Calculated properties

| formula | space group | theory | calculated electronic band gap [eV] |
|---|---|---|---|
| monoclinic K2TiF8 | C2/m | r2SCAN | 3.74 |